crystal	space group	system	method	remark	result
CdZn3Se3Te	P3m1	(11-20) surface, 4.1 Å film	DFT-r2SCAN	-	E_vac − E_VBM 6.1 eV
AlCoNiAg	Pmmm	-	DFT-HSE06	doubtful: it relaxed to a cell whose proportions differ from the given one's by over 8%	atomic volume 14 Å³/atom
SnY4La4Ge3O2	Amm2	-	DFT-PBEsol	-	atomic volume 24 Å³/atom
GaAg5Ba6	C2/m	zinc replacing silver (ZnAg) (site 3 of 3), 1 in 10	DFT-r2SCAN	-	substitutional energy 0.2 eV
Sr3SiCl2	Immm	(010) surface, 13.2 Å film	DFT-r2SCAN	-	conduction band minimum below the vacuum level 1.3 eV
Pt2Bi3Te	P-3	P substituting for Te, 1 in 6	DFT-HSE06	doubtful	DOS near E_F (about ±0.4 eV) 0.408 states/eV per atom
Cu2Al2S3Se	C2	Pb substituting for Al, 1 in 8	SCAN+rVV10	doubtful: it includes the strain energy of another functional's geometry	substitutional energy 3.2 eV
(10-11)-oriented Sn2Mn3 surface	R-3m	8.9 Å film	DFT-r2SCAN	not the ground state; doubtful	surface energy 0.9 J m-2
InBaAs	Pnma	-	OFR2	-	calculated bandgap 0.0 eV
sodium hexafluorozirconate(IV) (Na2ZrF6)	P-31m	neutral vacancy on the sodium sublattice (VNa), 27-atom cell, from the pure elements	r²SCAN+D3(BJ)-ATM	-	formation enthalpy 7.6 eV
Sc6P2As3Sb	P-1	silicon replacing arsenic (SiAs) (site 1 of 2), 1 in 9	DFT-PBEsol	-	DOS near E_F (about ±0.4 eV) 0.209 states/eV per atom
(110)-oriented CoRu3WSi5 surface	P4mm	6.2 Å film	SG4	doubtful: the k-mesh, or the interpolation on it, may be too coarse	electron work function 4.8 eV
cobalt phosphoselenide (CoPSe)	P213	(001) slab, 5.5 Å film	DFT-HSE06	-	E_vac − E_VBM 5.2 eV
(100)-oriented SnPd8As2 surface	P-1	8.9 Å film	DFT-PBEsol	-	electron work function 4.9 eV
Pd3Co3FeMn	C2/m	-	DFT-r2SCAN	-	magnetic moment 1.7 μB/atom
(0001)-oriented GaZn2Rh surface	P63/mmc	11.9 Å film	r²SCAN+D3(BJ)	-	DOS near E_F (about ±0.2 eV) 0.467 states/eV per atom